NiSb in contact with InGaP2(001) / r²SCAN with HSE06 band edges (remark: this method failed a lab check: a barrier's change between two contacts on one III–V crystal; this method failed a lab check: a barrier's change between two nitrides or other such compounds on Si or Ge) / n-SBH 0.84 eV / p-SBH 0.89 eV
CrB on diamond(001) / DFT (r2SCAN) / interface energy 4.77 J m⁻²
Ni3Ge(110) [Pm-3m]/PbTe(100) [Fm-3m] / r²SCAN+rVV10 (remark: this method failed a lab check: work of separation) / W_sep 2.08 J m⁻²
VRh3 on BeTe(001) / r²SCAN with HSE06 band edges (remark: this method failed its lab check) / n-SBH 2.26 eV / p-SBH 0.15 eV
Nb4AlC3(0001) [P6_3/mmc]/Al2O3(0001) [R-3c] / r²SCAN+rVV10 / shortest nearest-neighbor distance across the interface 2.61 Å / interfacial dipole shift 1.12 eV
Pt2Si in contact with Si(110), with Hf segregation / DFT (r2SCAN) / interface energy 0.14 J m⁻²
Zn in contact with InAlP2(110) / r²SCAN with HSE06 band edges (remark: this method failed a lab check: a barrier's change between two contacts on one III–V crystal; this method failed a lab check: a barrier's change between two nitrides or other such compounds on Si or Ge) / n-SBH 1.13 eV / p-SBH 1.10 eV
film of crystalline TaTiN2 on amorphous HfO2 / DFT (r2SCAN) (remark: a learned potential made the glass) / workfunction of the detached gate metal 2.850 eV / work per unit area to separate the interface without relaxation 2.117 J m⁻²
Cmcm MgTi2O5(001) on R-3m LiCoO2(0001) / r²SCAN+rVV10 with HSE06 band edges / valence band offset of MgTi2O5 with respect to LiCoO2 -1.47 eV / conduction band offset of MgTi2O5 with respect to LiCoO2 -1.27 eV
Cu(110) [Fm-3m]/InPS4(100) [I-4] / r²SCAN+rVV10 (remark: this method failed a lab check: work of separation) / W_sep 1.28 J m⁻²
Ag3PS4(100) [Pmn2_1]/HgCdTe2(001) [P-4m2] [zincblende (100)] / r²SCAN+rVV10 / W_sep 0.52 J m⁻² / shortest nearest-neighbor distance across the interface 2.68 Å / interfacial dipole shift 0.70 eV
YSi2(10-10) [P6/mmm]/Gd3BiO3(100) [C2/m] / r²SCAN+rVV10 (remark: this method failed a lab check: work of separation) / W_sep 1.45 J m⁻²